We ran r2SCAN on rhombohedral Ga2Al3As2Sb3 (space group R3m, No. 160) and found that its a is 4.225 Å, its unit-cell edge length c is 51.73 Å, its ρ_calc is 4.582 g/cm3, its mean distance to the closest neighbouring atom is 2.550 Å and its shortest interatomic distance is 2.462 Å.
We ran r2SCAN on phosphorus substituting for sulfur in orthorhombic Mg3S2Se (space group Immm, No. 71) (1 in 18) and found that its a is 3.748 Å, its b-axis length is 5.312 Å, its unit-cell edge length c is 11.23 Å, its mean dopant-site bond length (CN = 6) is 2.651 Å and its ΔV/V (per-atom volumes) is 0.396 %.
When La substituting for Nb in cubic perovskite BaNbO3 (space group Pm-3m) (1 in 7) is calculated with r2SCAN, the a is 4.169 Å, the mean dopant-site bond length (CN = 6) is 2.307 Å and the ΔV/V (per-atom volumes) is 5.175 %.
When Mn substituting for Sc in ScTe (space group P63/mmc) (1 in 16) is calculated with r2SCAN, the a is 4.129 Å, the unit-cell edge length c is 13.75 Å, the mean dopant-site bond length (CN = 6) is 2.913 Å and the ΔV/V (per-atom volumes) is -0.100 %.
When tetragonal Rb2NbO3F (space group I4mm, No. 107) is calculated with HSE06, the a is 3.985 Å, the unit-cell edge length c is 14.72 Å, the ρ_calc is 4.702 g/cm3, the mean distance to the closest neighbouring atom is 2.220 Å and the shortest interatomic distance is 1.796 Å.
We ran r2SCAN on palladium substituting for gold in hexagonal ZrAuCu (space group P-6m2, No. 187) (11.1% Pd) and found that its a is 4.464 Å, its unit-cell edge length c is 2.930 Å, its mean dopant-site bond length (CN = 11) is 2.833 Å and its ΔV/V (per-atom volumes) is -0.517 %.
When arsenic substituting for selenium in hexagonal KCuSe (space group P63/mmc, No. 194) (1 in 8) is calculated with r2SCAN, the a is 4.137 Å, the unit-cell edge length c is 9.795 Å, the mean dopant-site bond length (CN = 3) is 2.329 Å and the ΔV/V (per-atom volumes) is 0.518 %.
When tetragonal Mg6GaAl (space group P4/mmm, No. 123) is calculated with r2SCAN, the a is 4.336 Å and the unit-cell edge length c is 8.674 Å.